* hexagonal TaNbCN (P63mc), neutral C on the N site, under -0.8% of biaxial strain in the (0001) plane, 32-atom cell, from the pure elements: PBEsol defect formation enthalpy ΔHf 1.37 eV
* tetragonal WMoO6 (P4mm), neutral O vacancy (next to 1 W), 32-atom cell: PBEsol0 (remark: doubtful: the moment doesn't fit the electron count, so bands are partly filled on this k-mesh) calculated largest energy gap near the Fermi level 0.879 eV, calculated electronic gap between occupied and empty levels 0.000 eV, total magnetization of the cell 1.5 μ_B, maximum local spin moment 0.109 μ_B
* Ge4Se3Te, Li replacing Ge (next to 2 Se and 1 Te) in a sheet, 1 in 16: WC (remark: doubtful) work function φ 4.37 eV
* tetragonal LuNbO4(110) slab (I41/amd), 10.1 Å film: PBEsol electron affinity (EA) 3.72 eV